First-principles data

Pd5AuBi2 (Pmma), (001) surface by r2SCAN (remark: on the Pd side of (001), next to Pd) => E$_a$(CH$_4$* dissociation, r2SCAN) 0.94 eV, r2SCAN CH$_4$(g) dissociative chemisorption barrier 0.836 eV, final-state energy for CH$_4$ dissociation onto adjacent sites (r2SCAN) 0.51 eV, CH$_4$ dissociation TS energy (r2SCAN) 0.84 eV
Au2GeSe2S (Cmc21), (101) surface by r²SCAN+rVV10 (remark: perhaps lowered by a distortion) => E$_{surf}$ 0.26 J m⁻²